DFT results

EtI adsorbed on bare Cu(111), intact molecule, surface coverage 1.14 nm^-2
functional: rev-vdW-DF2
shortest adsorbate–surface I–Cu distance: 2.76 angstrom